Computed values

formula, space group, case, functional, result, measured
orthorhombic Bi2GeSe5, No. 62, -, r2SCAN+rVV10, computed electronic band gap 0.77 eV, -
FeMoO4, P2/c, -, r2SCAN+U, crystal density 5.37 g cm⁻³; ΔE vs. competing phases 8 meV/atom, "FeMoO4 (β (MnMoO4 type, monoclinic), C2/m): density = 4.368 g/cm³ (X-ray density)"
triclinic Sr4Y2Se12P2, No. 2, -, r2SCAN, crystal density 4.10 g cm⁻³; ΔE vs. competing phases 108 meV/atom; atomisation energy per atom 4.12 eV atom⁻¹, -
monoclinic RhSc3B2, No. 8, -, r2SCAN, crystal density 4.81 g cm⁻³; ΔE vs. competing phases 60 meV/atom; atomisation energy per atom 5.74 eV atom⁻¹; D(EF) 0.60 per eV per atom, -
hexagonal Nb4TiTe8, No. 194, -, PBEsol, average volume per atom 24.5 Å³ per atom, -
Ti3MoN5, C2/m, -, r2SCAN, crystal density 5.80 g cm⁻³; atomisation energy per atom 6.31 eV atom⁻¹; D(EF) 0.222 per eV per atom, -
triclinic GeW2O7, No. 1, -, r2SCAN+U+rVV10, average volume per atom 10.8 Å³ per atom, -
cubic Ir8Ru8Sc6Si7, No. 225, -, r2SCAN, net magnetic moment μ 0.00 μ_B/atom, -
Be3B2C, Pnma, -, r2SCAN, shear modulus μ 165 GPa; modulus of elasticity in tension 368 GPa, -
monoclinic WAlO2Cl4, No. 12, -, r2SCAN+U+rVV10, "computed smallest direct band-gap energy Eg,dir 3.28 eV", -
monoclinic VO (vanadium monoxide), No. 12, (20-1) slab, r2SCAN, surface energy 1.45 J/m2, -
tetragonal Mn2VTi3C, No. 123, -, r2SCAN, shear modulus μ 87 GPa; modulus of elasticity in tension 208 GPa, -
monoclinic Pt3Ge5, No. 4, -, r2SCAN, heat of formation -0.37 eV atom⁻¹, -
rhombohedral Ga5Cu3Ba, No. 166, -, r2SCAN, crystal density 6.90 g cm⁻³; ΔE vs. competing phases 153 meV/atom; atomisation energy per atom 3.28 eV atom⁻¹; D(EF) 0.34 per eV per atom, -
monoclinic MoSeF7, No. 4, -, r2SCAN+U+rVV10, maximum local magnetic moment 1.74 μ_B; saturation magnetic polarisation Js 0.00 T; ferromagnetic stabilization energy relative to the lowest competing magnetic order -8 meV per magnetic atom, -
hexagonal AuPtDy, No. 189, -, r2SCAN, K0 129 GPa, -